When a neutral gallium-on-phosphorus antisite defect (site 2 of 2) in monoclinic Ga₂NP (Cm, #8) (32-atom cell, μi = μi(pure element)) is calculated with WC (remark: doubtful: it includes the strain energy of another functional's geometry), the formation energy E_f is 2.05 eV.
When cubic KNa₃Nb₄O₁₂ (Im3̄m, #229) is calculated with SevenNet-l3i5+D3(BJ) (machine-learned potential) (remark: doubtful: the cell and its end members may not have kept one structure), the formation energy referenced to the Pm3̄m phases of KNbO₃ and NaNbO₃ is 0.353 meV per atom.
We ran DFT (r2SCAN) on the (0001) surface of hexagonal ZrPt₃ (t_film = 6.9 Å) and found that its E_surf is 1.99 J m-2.
When monoclinic NiCo (P2/m, #10) is calculated with DFT-PBEsol, the theoretical band gap is 0.00 eV.